Calculated properties

[BLYP] V2GaC (R3m): density of states within about 0.2 eV of the Fermi energy = 0.550 states/eV per atom, avg. Fermi velocity v_F = 3.093 10⁵ m/s
[LDA] Sc3Zn2Ga (P-3m1), +0.8% biaxial strain in the (0001) plane: density of states within about 0.2 eV of the Fermi energy = 0.837 states/eV per atom
[N12] Sn2Mg (C2/c): density of states within about 0.2 eV of the Fermi energy = 0.462 states/eV per atom
[HSE12s+SOC] Ta2ZrC (P6_3/mmc): density of states within about 0.2 eV of the Fermi energy = 0.747 states/eV per atom
[rev-vdW-DF2] Al4Cu (R-3m), using the AgAl4 cell parameters: density of states within about 0.2 eV of the Fermi energy = 0.415 states/eV per atom
[r2SCAN+rVV10] NiCo2Ge2 (R3m): density of states within about 0.2 eV of the Fermi energy = 0.490 states/eV per atom
[SG4] Al2GaHf (P4/mmm): density of states within about 0.2 eV of the Fermi energy = 0.445 states/eV per atom, Voigt–Reuss–Hill shear modulus = 56.20 GPa, VRH Young's modulus = 143.9 GPa, C11 = 177.7 GPa, C12 = 86.16 GPa, C13 = 75.94 GPa
[MS-PBEl] Sn2GePb5 (Cmm2): density of states within about 0.2 eV of the Fermi energy = 0.220 states/eV per atom
[TM] Al2SbAs (P4/mmm): density of states within about 0.2 eV of the Fermi energy = 0.504 states/eV per atom, avg. Fermi velocity v_F = 6.196 10⁵ m/s
[PBEsol] RuV3 (Pm-3n) (remark: doubtful: the average over energy may be far from the value at the Fermi level itself, and can even change the other way): density of states within about 0.2 eV of the Fermi energy = 0.809 states/eV per atom
[PBEsol] Cu4NbMg (F-43m): density of states within about 0.2 eV of the Fermi energy = 0.816 states/eV per atom, Voigt–Reuss–Hill shear modulus = 64.59 GPa, VRH Young's modulus = 168.9 GPa, C11 = 212.7 GPa, C12 = 112.9 GPa, C44 = 76.78 GPa
[HSE06] Pd5Mn (Cmmm): density of states within about 0.2 eV of the Fermi energy = 0.399 states/eV per atom, spin polarization near the Fermi level = -47.12 %, largest local spin magnetic moment μ_spin = 4.451 Bohr magnetons
[r2SCAN+D3(BJ)] GaCu3 (Pm-3m): density of states within about 0.2 eV of the Fermi energy = 0.272 states/eV per atom, avg. Fermi velocity v_F = 11.47 10⁵ m/s
[LDA] V3S3SeTe2 (Cm), using the Mo3S3SeTe2 cell parameters: density of states within about 0.2 eV of the Fermi energy = 1.043 states/eV per atom, largest local spin magnetic moment μ_spin = 0.000 Bohr magnetons
[r2SCAN] WYMgCaO6 (Cm): density of states within about 0.2 eV of the Fermi energy = 0.433 states/eV per atom
[r2SCAN] GaLa2Te (R-3m): density of states within about 0.2 eV of the Fermi energy = 0.611 states/eV per atom, avg. Fermi velocity v_F = 3.677 10⁵ m/s, free-carrier plasma energy averaged over all directions = 2.682 eV, free-carrier plasma energy in the ab plane = 3.056 eV, intraband plasma energy for polarisation parallel to the c axis = 1.706 eV, direction-averaged ρλ = 27.16 10⁻¹⁶ Ω m²
[LDA] Na2CdPb (F-43m): density of states within about 0.2 eV of the Fermi energy = 0.161 states/eV per atom, avg. Fermi velocity v_F = 7.355 10⁵ m/s
[r2SCAN+rVV10] MgYCu2Ga2 (P-3m1): density of states within about 0.2 eV of the Fermi energy = 0.450 states/eV per atom
[LDA] InHf2C MAX phase (P6_3/mmc), 16 GPa: density of states within about 0.2 eV of the Fermi energy = 0.242 states/eV per atom
[PBEsol] Zn3La2Ca (P4/mmm): density of states within about 0.2 eV of the Fermi energy = 0.767 states/eV per atom, Voigt–Reuss–Hill shear modulus = 26.04 GPa, VRH Young's modulus = 65.51 GPa, C11 = 66.50 GPa, C12 = 35.50 GPa, C13 = 32.84 GPa
[r2SCAN] Zr2RuSi2 (Immm), +0.5% uniaxial strain along [001]: density of states within about 0.2 eV of the Fermi energy = 0.517 states/eV per atom, total energy per atom referenced to zero strain = 0.380 meV/atom, uniaxial stress (tension positive) = 1.420 GPa
[vdW-DF3-opt1] CuScMg2 (F-43m): density of states within about 0.2 eV of the Fermi energy = 0.609 states/eV per atom, avg. Fermi velocity v_F = 3.805 10⁵ m/s
[AM05] NaSe3 (Imm2): density of states within about 0.2 eV of the Fermi energy = 0.322 states/eV per atom, avg. Fermi velocity v_F = 4.541 10⁵ m/s
[PBEsol+SOC] Co3Ir3CrV (P-6m2) (remark: doubtful: the run may have ended in a false, metastable or unconverged electronic or spin state): density of states within about 0.2 eV of the Fermi energy = 0.977 states/eV per atom, largest local spin magnetic moment μ_spin = 0.163 Bohr magnetons, largest magnitude of the atomic orbital moment μ_L = 0.003 Bohr magnetons
[HSE06] Nb3TaTi2 (Cmmm): density of states within about 0.2 eV of the Fermi energy = 1.197 states/eV per atom, Voigt–Reuss–Hill shear modulus = 37.25 GPa, VRH Young's modulus = 103.3 GPa, Poisson's ratio (Hill) = 0.387, v_L (polycrystal) = 4.811 km s⁻¹, polycrystalline transverse sound velocity = 2.068 km s⁻¹
[WC] GaTi6Sb (Pm-3): density of states within about 0.2 eV of the Fermi energy = 1.526 states/eV per atom
[HSE06] SrPd2In (P63/mmc), +1% uniaxial strain along [11-20]: density of states within about 0.2 eV of the Fermi energy = 0.380 states/eV per atom, total energy per atom referenced to zero strain = 0.935 meV/atom, uniaxial stress (tension positive) = 1.233 GPa
[HSE06] MgNi2FeN (P4/mmm): density of states within about 0.2 eV of the Fermi energy = 0.161 states/eV per atom, spin polarization near the Fermi level = -5.25 %, largest local spin magnetic moment μ_spin = 2.782 Bohr magnetons
[r2SCAN] RuB2 (Pmmn), -1% biaxial strain in the (100) plane: density of states within about 0.2 eV of the Fermi energy = 0.202 states/eV per atom, total energy per atom referenced to zero strain = 3.780 meV/atom, average in-plane normal stress (+ tensile, − compressive) = -6.756 GPa
[LDA (VWN)] SnGaAu (F-43m), using the NiGaSn cell parameters: density of states within about 0.2 eV of the Fermi energy = 0.253 states/eV per atom, avg. Fermi velocity v_F = 11.09 10⁵ m/s
[r2SCAN+SOC] PbGeTe4 (I422), +1% biaxial (001) strain at constant perpendicular cell length: density of states within about 0.2 eV of the Fermi energy = 0.130 states/eV per atom, total energy per atom referenced to zero strain = 2.056 meV/atom, average in-plane normal stress (+ tensile, − compressive) = 1.042 GPa
[PBEsol] HfIrCu (Cmcm), -1.5% biaxial strain in the (010) plane: density of states within about 0.2 eV of the Fermi energy = 0.530 states/eV per atom, total energy per atom referenced to zero strain = 6.718 meV/atom, average in-plane normal stress (+ tensile, − compressive) = -4.706 GPa